Formula & Space group & System & Method & Result \\
\hline
L12 Pt$_{3}$Al & - & aluminum-site molybdenum, 1 of 8 replaced & r2SCAN & unit-cell parameter a 3.899 Å; average distance from the dopant site to its 12 nearest neighbors 2.737 Å; ΔV/V (per-atom volumes) 0.623 % \\
Sc2BiSbTe6 & - & sheet & r2SCAN & unit-cell parameter a 4.262 Å; unit-cell parameter b 7.383 Å; thickness excluding van der Waals radii 7.154 Å \\
Y$_{5}$TiN$_{6}$ & C2/m & nitrogen-site oxygen (site 1 of 2), 1 of 18 replaced & r2SCAN & unit-cell parameter a 5.873 Å; unit-cell parameter b 10.11 Å; lattice constant c 5.860 Å; average distance from the dopant site to its 6 nearest neighbors 2.442 Å; ΔV/V (per-atom volumes) 0.064 % \\
A15 Nb3Al & Pm-3n & Pb substituting for Al, 1 in 8 & r2SCAN & unit-cell parameter a 5.205 Å; average distance from the dopant site to its 12 nearest neighbors 2.995 Å; ΔV/V (per-atom volumes) 1.314 % \\
rock-salt HfC & - & hafnium-site magnesium, 1 of 16 replaced & r2SCAN & unit-cell parameter a 4.634 Å; average distance from the dopant site to its 6 nearest neighbors 2.369 Å; ΔV/V (per-atom volumes) -0.007 % \\
ZrTi$_{2}$SnSe$_{8}$ & C2/m & - & r2SCAN+D3(BJ) & unit-cell parameter a 12.86 Å; unit-cell parameter b 7.378 Å; lattice constant c 6.080 Å; density ρ 5.396 g/cm^3; average nearest-neighbor distance 2.593 Å; lattice angle β of the conventional cell 90.44 degrees \\
CsAuTe2Se & C2/c & - & r2SCAN & unit-cell parameter a 6.957 Å; unit-cell parameter b 13.65 Å; lattice constant c 8.273 Å \\
RuCo4Ag3 & P1 & - & PBEsol & unit-cell parameter a 2.620 Å; unit-cell parameter b 4.886 Å; lattice constant c 8.878 Å; density ρ 10.36 g/cm^3; average nearest-neighbor distance 2.474 Å; average distance between Co and its 12 nearest neighbours 2.566 Å \\
Zn$_{6}$SeTe$_{5}$ & Cm & zinc-site aluminum (site 3 of 6), 1 of 18 replaced & r2SCAN & unit-cell parameter a 15.86 Å; unit-cell parameter b 4.304 Å; lattice constant c 10.16 Å; average distance from the dopant site to its 4 nearest neighbors 2.602 Å; ΔV/V (per-atom volumes) 1.030 % \\
Zr$_{3}$TiWSi$_{3}$ & P$\bar{6}$c2 & titanium-site hafnium, 1 of 4 replaced & r2SCAN & unit-cell parameter a 7.775 Å; lattice constant c 5.305 Å; average distance from the dopant site to its 8 nearest neighbors 2.750 Å; ΔV/V (per-atom volumes) 0.943 % \\
GeSi$_{2}$N$_{4}$ & P2$_{1}$/m & silicon-site tin (site 1 of 2), 1 of 8 replaced & r2SCAN & unit-cell parameter a 7.815 Å; unit-cell parameter b 3.009 Å; lattice constant c 7.824 Å; average distance from the dopant site to its 4 nearest neighbors 1.980 Å; ΔV/V (per-atom volumes) 4.062 % \\
AlB$_{3}$P$_{4}$ & R3m & - & r2SCAN & unit-cell parameter a 3.352 Å; lattice constant c 33.78 Å \\
W3MoSe6Te2 & Cm & I substituting for Te, 1 in 4 & r2SCAN+rVV10 & unit-cell parameter a 6.687 Å; unit-cell parameter b 27.06 Å; lattice constant c 3.353 Å; average distance from the dopant site to its 3 nearest neighbors 2.775 Å; ΔV/V (per-atom volumes) -0.646 % \\
Y$_{3}$ScPt$_{12}$ & P4/mmm & - & r2SCAN & unit-cell parameter a 4.073 Å; lattice constant c 16.27 Å \\
Ag$_{2}$In$_{2}$GeO$_{6}$ & C2/m & oxygen-site fluorine (4-fold site), 1 of 18 replaced & r2SCAN & unit-cell parameter a 5.453 Å; unit-cell parameter b 9.532 Å; lattice constant c 6.192 Å; average distance from the dopant site to its 4 nearest neighbors 2.362 Å; ΔV/V (per-atom volumes) 0.344 % \\
CoNi$_{2}$Cu$_{2}$ & P$\bar{3}$m1 & cobalt-site manganese, 1 of 7 replaced & r2SCAN & unit-cell parameter a 2.487 Å; lattice constant c 10.27 Å; average distance from the dopant site to its 12 nearest neighbors 2.507 Å; ΔV/V (per-atom volumes) 0.795 % \\